Simulation summary

* MgAl<sub>5</sub>(010) surface [C2/m], 8.8 Å thick layer: MEAM (force field) surface energy γ 0.8 J m-2
* tetragonal SrSnO<sub>3</sub> [I4/mcm]: DFT-r2SCAN (remark: doubtful) hole effective mass (harmonic mean over directions) 1.797 m_0
* CuAu-ordered In<sub>0.5</sub>Ga<sub>0.5</sub>Sb: WC cell volume per atom 32 Å^3/atom
* FeC<sub>2</sub>N<sub>2</sub>S<sub>2</sub> [C2/m], sheet, 1L nanosheet: DFT-PBEsol average DOS within approximately ±0.2 eV of the Fermi level 0.438 states/eV per atom, spin polarization around the Fermi energy -97.84 %, highest spin magnetic moment among all atomic sites 3.459 Bohr magnetons
* ordered WSe<sub>1.5</sub>Te<sub>0.5</sub> [Pmn2<sub>1</sub>]: PET-OMAD-S (machine-learned potential) (remark: doubtful: it includes the strain energy of another functional's geometry) enthalpy of formation -0.4 eV per atom
* GeSSe, As on the Se site in a sheet, sublattice concentration 1/12: revPBE+D3 (remark: doubtful) substitution energy E<sub>sub</sub> 1.2 eV
* B20 AuBe(001) surface, 11.6 Å thick layer: DFT (LDA) (remark: doubtful: it includes the strain energy of another functional's geometry) surface energy γ 1.5 J m-2
* low cristobalite (SiO<sub>2</sub>), (001) facet, 8.8 Å thick layer: DFT-PBE average nearest-neighbor distance ⟨d<sub>NN</sub>⟩ 1.596 Å, distance between the top and bottom atomic planes of the slab 8.123 Å, shortest nearest-neighbor distance 1.527 Å
* HfZrGeSiO<sub>8</sub> [I-4]: DFT-PBE volumetric mass density 6.648 g/cc, average nearest-neighbor distance ⟨d<sub>NN</sub>⟩ 1.808 Å, a 4.845 Å, unit-cell parameter c 10.61 Å, mean Zr–neighbor distance (8 nearest neighbors) 2.213 Å, mean Hf–neighbor distance (8 nearest neighbors) 2.219 Å
* Ge<sub>2</sub>NI [Pmn2<sub>1</sub>], sheet, 2-layer-thick film: DFT-PBE CBM depth below vacuum 4.1 eV
* WZ InP(10-10) surface, 10.8 Å thick layer: DFT-PBE CBM depth below vacuum 4.3 eV; vs experiment: InP (F-43m): electron affinity 4.5 eV
* CuSn4 [Ccce], (110) surface, 8.3 Å film: DFT (LDA) work function Φ 4.3 eV
* AgGaNBr [R3m], (11-20) surface, 6.7 Å film: PBE+D3 CBM depth below vacuum 4.8 eV
* Bi<sub>2</sub>O<sub>2</sub>S [I4/mmm], N on the O site, sublattice concentration 1/10: DFT-PBEsol (remark: doubtful) cell spin magnetic moment 1 Bohr magnetons
* Sc<sub>2</sub>AlN<sub>3</sub> [Cmcm]: DFT-PBEsol (remark: doubtful: the gap is so narrow that the bands may be inverted) hole effective mass (harmonic mean over directions) 0.406 m_0
* TiSnS<sub>2</sub>Te<sub>2</sub> [P3m1], Cl on the S site (next to 3 Sn), sublattice concentration 1/8: r2SCAN+D3(BJ) a 3.702 Å, unit-cell parameter c 13.00 Å, average distance from the impurity site to the 3 nearest atoms 2.821 Å, atomic volume change ΔΩ/Ω<sub>0</sub> 0.131 %